GGA-PBEsol gives Sr3CaRh4Sn4 (I4mm, #107) a bulk modulus of 53 GPa.